Calculated properties

AlSb:C (F-43m, N_C = 5.4×10²⁰ cm⁻³, 3.12% of Sb sites), regular array of uncharged dopant atoms, r2SCAN+rVV10-optimized cell of the undoped host, spin-orbit effects omitted
functional: HSE06 on r2SCAN geometries
remark: this method missed its lab check
calculated change in E_g on adding as many holes to the undoped host in jellium: 0.001 eV
optical effective mass of the undoped host with the same number of holes in a jellium background: 0.412 m₀
unscreened plasma frequency ħω_p (undoped host, same hole density, compensating jellium): 1.34 eV

otherwise adsorbate-free AlAs(110) surface, reaction Ga(C2H5)2* → GaC2H5* + H* + C2H4(g) (β-hydride elimination; the group's β H atom goes to a surface Al atom that is three or more bonds from its site) at two bonded surface atoms (Al-H and As-Ga(C2H5)2), surface cell area 1.36 nm²
functional: HSE06-D3(BJ)//r2SCAN+rVV10
remark: not checked against measurements
activation energy: 1.41 eV
reverse activation barrier measured from the adsorbed final state: 0.57 eV
max(E_j − E_i) over all states i and later states j of the reaction path, including the desorbed state: 1.50 eV

monoclinic zirconium dioxide, Zr-site Au (Au_Zr), charge +2, spin 1/2, about C1 symmetry, nucleus: O with 1 Au at 2.04 Å and 3 Zr at 2.19 to 2.42 Å, 2.71 Å from the atom with the most spin
functional: DD-PBE0 on HSE06 geometries
isotropic ¹⁷O hyperfine constant A_iso: -3.65 MHz
¹⁷O dipolar hyperfine coupling T (A∥ = a_iso + 2T): -4.54 MHz
¹⁷O quadrupole coupling constant: -8.24 MHz
Voronoi spin population of the atom: 0.024 electrons

homogeneous gas reaction in which Ti(CH3)Cl3 and Zn(C2H5)2 swap ligands to yield Ti(C2H5)Cl3 and Zn(C2H5)(CH3)
functional: CCSD(T)//ωB97X-D3(BJ)
remark: not checked against measurements
enthalpy of reaction at 298 K: -17.1 kJ/mol

a-InGaZnO4 model prepared by cooling at 270 K/ps, O atom (neighbours Ga at 1.85 Å (which has 4 O), In at 2.11 Å (5 O), In at 2.13 Å (5 O); 2.42 Å from the defect) at an O vacancy (charge +2; the missing O was bonded to 1 In, 1 Ga and 2 Zn; nearest metals Ga at 2.2 Å, In at 2.4 Å, Zn at 2.7 Å, Zn at 2.9 Å and Ga at 3.3 Å), 1 eV broadening applied, energy calibrant: measured ZnO peak
functional: r2SCAN with a full core hole
remark: not checked against measurements; a learned potential made the glass
O K-edge XANES peak height (absolute cross section, peak 1 of 4): 0.99 Mb
O K-edge absorption cross section at the 2nd of 4 peaks: 0.82 Mb
σ_abs at the 3rd of 4 O K-edge peaks: 0.85 Mb
σ_peak (O K-edge, peak 4 of 4): 0.37 Mb

the aqueous cleavage of the Si-O bond of Si(C(CH3)3)(CH3)2-OSiH3 (a cluster model of a silylated oxide or low-k film) by F⁻, 3 further explicit waters, etchant at 1 mol/L, associative path
functional: LC-ωPBE-D3(BJ)/SMD//B3LYP-D4
remark: this method missed its lab check
overall free-energy barrier ΔG‡ (25 °C, largest climb from the reactants or any earlier minimum): 121.7 kJ/mol
log10 k (Eyring, per bond, k in s⁻¹, 25 °C, 1 M etchant): -8.5

cubic diamond (carbon), Mg-C pair (Mg_C–C_i), charge -2, C1 but nearly Cs symmetry, local vibrational mode: the 2nd highest of 2 found about its light atoms, mostly of atoms other than the defect's C
functional: RPBE at r2SCAN's lattice
remark: the defect has a further local mode, which wasn't calculated
harmonic wavenumber: 1448 cm^-1

gaseous Ni(EtCp)F, name: (ethylcyclopentadienyl)fluoronickel
functional: G0W0@ωB97X-D3(BJ)//ωB97X-D3(BJ)
remark: not checked against measurements
E_B of occupied level 13 (numbered from the HOMO, degenerate levels grouped): 12.4 eV
E_B of occupied level 14 (numbered from the HOMO, degenerate levels grouped): 12.4 eV
E_B of occupied level 15 (numbered from the HOMO, degenerate levels grouped): 12.5 eV
E_B of occupied level 16 (numbered from the HOMO, degenerate levels grouped): 12.7 eV
E_B of occupied level 17 (numbered from the HOMO, degenerate levels grouped): 12.9 eV
E_B of occupied level 18 (numbered from the HOMO, degenerate levels grouped): 13.0 eV

alpha-aluminum oxide (space group R-3c), F-Hf pair (F_O–Hf_Al), spin-1/2 center with charge +1 and roughly C1 symmetry
functional: r2SCAN on HSE06 geometries
net unpaired spin on all aluminum atoms combined: 0.15 electrons
net unpaired spin on all fluorine atoms combined: 0.10 electrons
net unpaired spin on all hafnium atoms combined: 0.52 electrons
net unpaired spin on all oxygen atoms combined: 0.22 electrons

Cu/Ge(100)-p(2×2) (single adatom, clean surface with buckled dimers), not reacted with the substrate
functional: DFT (PBEsol)
remark: the same calculation in r2SCAN+rVV10 missed its lab check; an atom lies within the surface
E_b = E_slab + E_atom − E_slab+atom: 3.59 eV

gas-phase conversion of WOF4 to WO(N(CH3)2)F3 by SiH3N(CH3)2 with SiH3F as the byproduct
functional: transition-state theory with Eckart tunneling on PW6B95-D3(BJ)//ωB97X-D3(BJ) (ωB97X-V for some structures)
remark: not checked against measurements; overstated, as the saddle lies below the reactants
log10 k at 100 °C (high-pressure limit, k in cm³ molecule⁻¹ s⁻¹): -12.9
log10 k at 200 °C (high-pressure limit, k in cm³ molecule⁻¹ s⁻¹): -13.5
log10 k at 300 °C (high-pressure limit, k in cm³ molecule⁻¹ s⁻¹): -13.9
log10 k at 400 °C (high-pressure limit, k in cm³ molecule⁻¹ s⁻¹): -14.1

the fourth transition state in the aqueous cleavage of the Si-O bond of SiF3-OSi(OH)3 (a cluster model of SiO2) by HF, 6 further explicit waters, etchant at 1 mol/L, associative path; at this point: Si-O breaks and H transfer
functional: ωB97M-V/SMD//B3LYP-D4
Wiberg bond order between the central Si and the leaving O: 0.07
partial charge on the central Si from IAO population analysis: 2.03 e
leaving O atom charge (IAO): -0.91 e

amorphous GaZnO_x (Ga/Zn = 5/1), Ga atom (bonded to 5 O; 2.73 Å from the defect) at interstitial H (charge -1; as H on metal; nearest metals Ga at 1.6 Å, Ga at 2.7 Å, Ga at 3.2 Å, Ga at 3.2 Å and Zn at 3.4 Å)
functional: HSE06 on r2SCAN geometries
remark: such values missed their lab check; a learned potential made the glass; usually not the lowest form at this charge; includes a lasting rearrangement of the glass
⁷¹Ga C_Q: -25.1 MHz

the reaction Ir(CH2CHCHCH2)(Cp)* → Ir(CH2CHCHCH2)* + (Cp)* on Ir(211) precovered with 7.7 NH per nm², 1.82 nm² cell
functional: harmonic transition-state theory on rev-vdW-DF2
remark: this method missed its lab check on clean surfaces' barriers; any barrier to entering the layer is left out; may be too fast, as any rise to the separated fragments isn't counted
log10 of the reactive sticking coefficient at 300 °C, neglecting site blocking by the layer: -0.1

ferroelectric lithium niobate, Nb-site Cd (Cd_Nb), atoms exchanged with reservoirs of the pure elements
functional: rev-vdW-DF2 with HSE06 band edges
remark: not checked against measurements
ΔH_f (E_F = E_VBM + E_g/2): 8.40 eV
ground-state defect charge for E_F − E_V = E_g/2: -3 e

Ru(0001)-p(2×2)-O (θ = 1/4, hcp sites), surface Ru atom (bonded to H, O and 9 Ru; 1.1 Å below the adsorbate-free surface's top heavy atom; one of 2 alike) beside reacted SiH3(NEt2) (split into C4H11NSi (on O and Ru) and 2 × H (on Ru)), 0.99 nm⁻² coverage
functional: r2SCAN+rVV10
remark: other products may be lower
d_Ru-H: 1.88 Å
d_Ru-O: 2.02 Å
d_min(Ru–Ru): 2.60 Å
d_max(Ru–Ru): 2.82 Å